First-principles data

According to PET-OMAD-S (machine-learned potential), SrCaPI (space group R3m) has a frequency of the lowest Γ-point optical mode (negative values denote imaginary frequencies) of 62.77 cm⁻¹, an average κ<sub>L</sub> at 300 K of 1.859 W m-1 K-1, a lattice contribution to the thermal conductivity normal to the c axis at 300 K of 2.153 W m-1 K-1, a lattice thermal conductivity in the c direction at 300 K of 1.273 W m-1 K-1 and a mean κ<sub>lat</sub> of the monoisotopic crystal at T = 300 K of 1.865 W m-1 K-1.